Simulation summary

[r²SCAN+rVV10] cesium azide [C2/m, No. 12]: net spin moment = 0.00 μB per atom
[PBEsol] zinc germanate [I-42d, No. 122]: net spin moment = 0.00 μB per atom
[r2SCAN] orthorhombic antiperovskite Ca3AsN: net spin moment = 0.00 μB per atom
[r2SCAN] Ag2RhO2 [P-3m1, No. 164]: net spin moment = 0.00 μB per atom
[r2SCAN] Ce3Co2Ge2 [Immm]: net spin moment = 0.19 μB per atom
[r2SCAN] ScZrF7 [P1, No. 1]: net spin moment = 0.00 μB per atom
[r2SCAN] Ca2Pt3O8 [R-3m, No. 166]: net spin moment = 0.00 μB per atom
[r²SCAN+rVV10] demicheleite-(I) (BiSI) [Pnma]: net spin moment = 0.00 μB per atom
[r2SCAN] Hf2IrPt4Au [P-62m, No. 189]: net spin moment = 0.00 μB per atom
[r2SCAN] BaMgH4 [Cmcm, No. 63]: net spin moment = 0.00 μB per atom
[r2SCAN] Hf4Hg4C3 [R-3m, No. 166]: net spin moment = 0.00 μB per atom
[r²SCAN+rVV10] strontium hydrogen selenite [P-1, No. 2]: net spin moment = 0.00 μB per atom
[r2SCAN] CdGe2O5 [P-1, No. 2]: net spin moment = 0.00 μB per atom
[r²SCAN+rVV10] LuZrTe [P4/nmm]: net spin moment = 0.00 μB per atom
[PBE] NiPtBe2 [Fm-3m, No. 225]: net spin moment = 0.00 μB per atom
[r2SCAN] WMoZn2C [P3m1]: net spin moment = 0.00 μB per atom